Computed values

Si(111), with one F on each top Si atom, etch step (*Si)3Si• + SF4(g) → (*Si)3SiF + SF3(g) (the dangling bond taking F from SF4), 1.15 nm² cell by RPBE//r2SCAN+rVV10 (remark: not checked against measurements) -> adsorption energy E_ads prior to reaction, with negative values for exothermic adsorption 0.18 eV, reaction energy ΔE = E(separated products) − E(separated reactants) -1.66 eV, reaction energy with products still adsorbed, relative to the separated reactants -1.57 eV, E_des of the gaseous product -0.09 eV
hydroxylated (101) face of α-cristobalite (SiO2) bearing 4.9 Q³ silanols per nm², etch step (*O)2GeF2 + H2O(g) → (*O)GeF2(OH) + *OH (H2O breaking the Ge-O back bond; once the site has reacted with 1 HF; Ge in place of the reacting Si atom), A_cell = 1.63 nm² by rev-vdW-DF2//r2SCAN+rVV10 (remark: not checked against measurements) -> adsorption energy ΔE_ads of the unreacted species (more negative = more strongly bound) -0.50 eV, reaction energy from separated reactants to product -0.06 eV, energy of reaction from isolated reactants to product at the most favorable site sampled -0.35 eV